* ZnSe (space group F-43m) doped with Sb to 1.4×10²¹ cm⁻³ (6.25% substitution of Se), periodic neutral impurities, r2SCAN lattice of the undoped host, spin-orbit coupling neglected: TASK on r2SCAN geometries (remark: not checked against measurements; its carriers are neither clearly free nor bound; the valence band edge is ill-defined) theoretical mean energy of the majority-spin impurity band in the gap (above the valence band edge) 0.27 eV, theoretical bottom of the majority-spin impurity band in the gap (above the valence band edge) 0.01 eV, theoretical top of the majority-spin impurity band in the gap (above the valence band edge) 0.52 eV, filling of the majority-spin impurity band in the gap 88 %, share on Sb of the majority-spin impurity band in the gap 36 %, share on Sb's neighbors of the majority-spin impurity band in the gap 18 %
* hydrogenated amorphous silicon carbide (SiC:H) with 42% H (modelled as Si40C44H60), reaction Si-Si + CH3OH → Si-OCH3 + H-Si of one molecule with one Si-Si bond, at one 2.47 Å bond picked as typical, with the attacked Si bonded to 3 C and 1 Si, and the leaving Si to 3 C and 1 Si at angles of 101°, 110° and 119° to the bond, with the molecule beside it, before it reacts: r2SCAN+rVV10 (remark: the glass is a bond-switching model) distance from the attacked Si to the leaving Si 2.51 Å, distance from the attacked Si to the molecule's O 2.42 Å, distance from the molecule's O to the transferred H 0.97 Å, distance from the leaving Si to the transferred H 4.05 Å
* bulk Ni in Fm-3m, etch reaction Ni(s) + 4 CO(g) → Ni(CO)4(g): RPBE//r2SCAN+rVV10 (remark: not checked against measurements) overall reaction energy per atom removed -2.65 eV
* activated complex in the gas-phase protolytic reaction between SiH2Cl2 and CH3CH2OH that yields SiHCl2OCH2CH3 and H2, on the singlet potential energy surface: ωB97X-D3(BJ) magnitude of the imaginary frequency 1338 cm-1, Si-H distance (additional bond between the two reactants) 1.90 Å, Si-H Mayer bond order (additional bond between the two reactants) 0.18, total Hirshfeld charge on the first reactant's atoms -0.18 e
* amorphous form of In2O3, O atom (neighbours In at 2.06 Å (which has 4 O), In at 2.10 Å (5 O), In at 2.21 Å (6 O); 2.65 Å from the defect) at an O vacancy (charge +2; the missing O was bonded to 3 In; nearest metals In at 2.1 Å, In at 2.2 Å, In at 2.5 Å, In at 3.4 Å and In at 3.8 Å): r2SCAN with half a core hole (remark: such values missed their lab check; a learned potential made the glass) shift of the onset of the O K-edge absorption (relative to the same atom without the defect) -0.67 eV, shift of the centroid of the O K-edge absorption (relative to the same atom without the defect) -0.01 eV
* amorphous phase of InGaZnO4 (270 K/ps quench), O vacancy holding one H (charge 0; as H on metal; the missing O was bonded to 2 In, 1 Ga and 1 Zn; nearest metals Ga at 1.8 Å, Zn at 2.0 Å, In at 2.3 Å, In at 3.6 Å and In at 3.7 Å): r²SCAN (remark: not checked against measurements; a learned potential made the glass; this form is never the stable one in HSE06) standard deviation of the whole ESR pattern from In, Ga and H hyperfine splittings 634.4 mT, standard deviation of the whole ESR pattern from In, Ga and H hyperfine splittings (without the nucleus that adds most) 14.3 mT, participation ratio of the spin (as a share of a cell of about 170 atoms) 0.032
* perovskite BaTiO3 with 1 Mg for Ti and 2 La for Ba in 8 formula units, lowest arrangement found, stress-free, space group Amm2, pseudocubic axes a ≤ b ≤ c: DFT-LDA (remark: the same calculation in PBEsol on the r2SCAN+rVV10 structure missed its lab check) optical permittivity along a 6.13, optical permittivity along b 5.95, optical permittivity along c 5.95
* α-cristobalite SiO2(101) with 4.9 single silanols per nm², N atom (in H5N2Si; bonded to H, N and Si) of the adsorbed product of the step O-SiH3* + N2H4 → O-SiH2(NHNH2)* + H2 (earlier: SiH3(NiPr2) binds at O-H and loses NiPr2 as HNiPr2), coverage 0.61 per nm²: PBEsol ΔSCF on r2SCAN+rVV10 geometries (remark: not checked against measurements; the product may have lower forms) core-level N 1s binding-energy shift (relative to N bonded to 2 H and N in gaseous N2H4) -0.61 eV
* Zr-substituted GaAs (F-43m, 1.56% Zr occupancy on the Ga site, 3.4×10²⁰ cm⁻³), periodic neutral impurities, r2SCAN lattice of the undoped host, spin-orbit coupling neglected: r²SCAN (remark: not checked against measurements; dopant states pin the Fermi level, so the carrier count is an estimate) Fermi level above the conduction band edge (undoped host with as many electrons in rigid bands) 0.179 eV, density of states at the Fermi level (undoped host with as many electrons in rigid bands) 7.7e+19 per eV per cm³
* monoclinic hafnium dioxide in P21/c, monoclinic, complex of tantalum replacing hafnium and barium replacing hafnium, charge -2, spin 1/2, about C1 symmetry, nucleus: Hf with 7 O at 2.05 to 2.25 Å, 3.49 Å from the atom with the most spin: HSE (remark: hardly checked against measurements for such a metal; the isotropic part lacks core polarization) isotropic ¹⁷⁷Hf hyperfine coupling a 6.78 MHz, axial ¹⁷⁷Hf hyperfine coupling b (A∥ = a + 2b) -0.26 MHz
* (10-10) surface of fluorinated wurtzite-type ZnO, 11.9 F atoms/nm², ligand transfer F* + TaCl5 → Cl* + TaFCl4, which hands Cl to a top Zn atom (originally bonded to 4 F and 1 O), in-plane supercell area: 1.34 nm2: HSE06-D3(BJ)//r2SCAN+rVV10 (remark: r2SCAN+rVV10 missed its lab check on barriers; a higher saddle may lie on the way; a lower path may exist; the surface is metastable, as it has a lower form) activation barrier (from the adsorbed state) 0.23 eV, transition-state energy (relative to the separated reactants) -1.52 eV, reverse barrier (from the adsorbed products) 0.49 eV
* gas-phase ligand exchange Ti(CH3)2Cp2 + Zn(C2H5)2 → Ti(C2H5)(CH3)Cp2 + Zn(C2H5)(CH3): PW6B95-D3(BJ)//ωB97X-D3(BJ) (remark: not checked against measurements) activation enthalpy at 298 K (from separated reactants, singlet path) 67.3 kJ/mol
* amorphous In-Ga-Zn oxide (In:Ga:Zn = 1:2:1), Ga atom (bonded to 4 O; 2.81 Å from the defect) at an O vacancy with one H 3.9 Å away (charge -1; as H on metal; the missing O was bonded to 1 In and 2 Ga; the metals nearest to the vacant site are In at 1.4 Å, Ga at 1.7 Å, Zn at 2.2 Å, Ga at 2.8 Å and Zn at 3.6 Å): r²SCAN (remark: not checked against measurements; a learned potential made the glass; metals trap two of the electrons, and in HSE06 such forms are almost never as stable as charge +1; without the cell's charged background, about 0.2 eV higher per unit of positive charge; with the core hole its sign may differ) initial-state Ga 1s binding-energy shift (relative to its element's mean in the defect-free film) -0.05 eV, initial-state Ga 1s binding-energy shift (relative to the same atom without the defect) 0.27 eV
* Ir(111), with a quarter layer of O in fcc hollows (2×2), C atom (bonded to 3 F, and to O of the surface) of intact adsorbed CF3, coverage 0.98 per nm²: r2SCAN+rVV10 (remark: a bond of the surface opens) shortest bond length C-F 1.32 Å, longest bond length C-F 1.46 Å, bond length C-O (to the surface) 1.27 Å, height above the adsorbate-free surface's top heavy atom 1.5 Å
* the second transition state in the aqueous cleavage of the Zr-O bond of Zr(OH)3-OZr(OH)3 (a cluster model of ZrO2) by H3PO4, 1 further explicit water, etchant at 1 mol/L, a path on which the metal first binds the new group; at this point: H transfer: ωB97M-V/SMD//B3LYP-D4 Zr-O Wiberg bond order (bond to the leaving group) 0.48, intrinsic atomic orbital charge on the central Zr 1.73 e, intrinsic atomic orbital charge on the leaving O -0.83 e
* 4H-carborundum, complex of interstitial hydrogen and gallium replacing silicon, 4H polytype, charge -1, spin 1/2, on the quasi-cubic site of Si, about Cs symmetry, nucleus: C with 4 Si at 1.88 to 1.91 Å, 2.3 Å from the atom with the most spin: DD-PBE0 on HSE06 geometries (remark: this charge is never the stable one) isotropic ¹³C hyperfine coupling a 18.2 MHz, axial ¹³C hyperfine coupling b (A∥ = a + 2b) 4.13 MHz, net spin on the atom (in its Voronoi cell) 0.037 electrons
* zirconium monocarbide (ZrC) in Fm-3m, cubic, vacancy-assisted indium migration, replacing zirconium, with a zirconium-site vacancy as its partner: r²SCAN Bader charge of In (at the transition state) 0.48 e, magnetic moment of In (at the transition state) 0 μB, relaxation volume (at the transition state) 9.9 Å³, shortest In-C distance (at the transition state) 2.34 Å
* Ge4SeS3 in P-1, triclinic, iodine replacing sulfur, ordered alloy, 2i site 3-fold coordinated by Ge, average bond length 2.43 Å, elemental reservoirs: rev-vdW-DF2 with HSE06 band edges (remark: not converged with the cell's size; not checked against measurements) formation energy with Fermi level in mid gap 1.07 eV, most stable charge with Fermi level in mid gap 1 e
* rutile GeO2 in P42/mnm, Hg on Ge's site, charge -1, spin 1/2, about D2h symmetry, nucleus: Ge with 6 O at 1.83 to 1.94 Å, 2.93 Å from the atom with the most spin, mean of 2 alike: HSE quadrupole coupling eQVzz/h of ⁷³Ge -30.6 MHz, field-gradient asymmetry η 0.16, net spin on the atom (in its Voronoi cell) -0.002 electrons, net s spin on the atom (in its PAW sphere) -0.003 electrons, net p spin on the atom (in its PAW sphere) -0.001 electrons, net d spin on the atom (in its PAW sphere) -0.001 electrons
* α-aluminium oxide, complex of interstitial hydrogen and lanthanum replacing aluminum, charge 0, spin 1/2, about C1 symmetry, nucleus: O with 3 Al at 1.82 to 1.94 Å, 1 H at 1.97 Å and 1 La at 2.15 Å, 1.97 Å from the atom with the most spin: HSE (remark: this charge is never the stable one) net p spin on the atom (in its PAW sphere) 0.038 electrons
* MoCl5(a) → MoCl4(a) + Cl(a) on the Mo(321) surface with a preadsorbed chlorine density of 7.2 atoms/nm², periodic surface cell of 1.11 square nanometres: RPBE//rev-vdW-DF2 (remark: the barrier may be too high, as the path starts above the reactants' lowest state; the layer rearranges into a higher form than its reference, and a lower one may exist; no saddle was found on the path; the clean surface's value is doubtful) energy of the proposed path's top less that on the clean surface, both relative to the gas 5.76 eV
* cyclo[CH2CH2CH2CH2CH2]* on Si/Ti-terminated Ti5Si3(0001): detailed balance with unit sticking on r2SCAN+rVV10//rev-vdW-DF2 (remark: the same calculation in rev-vdW-DF2 missed its lab check on binding energies; run without spin, with rev-vdW-DF2's change with spin added; the program warned about an electronic state) log10 of the desorption rate constant in s⁻¹ (200 °C) 9.7, log10 of the desorption rate constant in s⁻¹ (300 °C) 11.0, log10 of the desorption rate constant in s⁻¹ (400 °C) 11.9
* aqueous cleavage of the Ga-O bond of Ga(OH)2(H2O)-OSn(OH)3 (a cluster model of an oxide of In, Ga, Zn or Sn, such as IGZO or ITO) by water, neat H₂O, hydrolytic route, 3 added explicit H₂O: LC-ωPBE-D3(BJ)/SMD//B3LYP-D4 (remark: this method missed its lab check; the metal has fewer neighbors than in many solids, so may react far more easily than its film; the metal may hold too few waters; ωB97M-V's barriers on metals are below measured ones; forms with a further bridge, which can be much lower, were left out) Gibbs energy barrier at 25 °C (largest rise from the reactants or any minimum reached first) 30.1 kJ/mol, log10 of the Eyring rate per bond in s⁻¹ (25 °C, in pure water) 7.5
* HfO2:La (6.25 cat%) in the monoclinic P21/c phase with compensating V_O on 1.56% of sites, on a (001) polar-phase template at +1% epitaxial strain, in its own energetically favored orientation, one Hf30La2O63 quasirandom configuration: HSE06 on r2SCAN+rVV10 geometries (remark: not checked against measurements) highest filled level relative to the polar Pca21 film's (aligned at the anions) -0.02 eV, lowest empty level relative to the polar Pca21 film's (aligned at the anions) 0.13 eV